First-principles data

When MnRuPtAl (F-43m) is calculated with r2SCAN meta-GGA, the Mn 3d orbital occupancy per atom is 5.5, the occupied Mn 3d band center relative to the Fermi level is -2.91 eV, the Ru 4d orbital occupancy per atom is 7.6, the occupied Ru 4d band center relative to the Fermi level is -2.37 eV, the Pt 5d orbital occupancy per atom is 9.0 and the occupied Pt 5d band center relative to the Fermi level is -4.31 eV.